DFT results

compound  case  functional  remark  result
Rh_4 supported on the 0.25 ML (2×2) phase of hcp-bound O on Ru(0001)  lowest in energy among the heaped or upright isomers  r2SCAN+rVV10  the slab's magnetism may be an artefact  shortest Rh-Rh distance within the cluster 2.45 Å; shortest distance to a surface Ru atom 2.55 Å; net Bader charge on the cluster 0.05 e; net Hirshfeld spin moment on the cluster 0.0 μB; adhesion energy against the free cluster frozen in this shape (positive if bound) 8.38 eV
sulfur at the coincidence-lattice interface between Rh(111) and the N-terminated (000-1) face of wurtzite-structure AlN  area per solute 0.75 nm², supercell with 4:3 surface cells, rotation angle 30°, in-plane strains in AlN of -0.1% and -0.1%  RPBE  not checked against measurements; an idealized interface, with no sites tried inside the AlN  segregation energy from a substitutional site in bulk Rh (negative if bound) (most stable site) -1.66 eV
atomic Cu on a single HfS2 sheet (1T polytype, isolated adatom)  -  r2SCAN+rVV10  this method missed its lab check on metal adatoms; may depend on the cell and k-mesh  adsorption energy from the free atom (negative if bound) -2.921 eV
gaseous MnH(CO)4  name: tetracarbonylhydridomanganese  r2SCAN-D4//ωB97X-D3(BJ)  not checked against measurements; a ground state's spin is unsure  adiabatic ionization energy 8.84 eV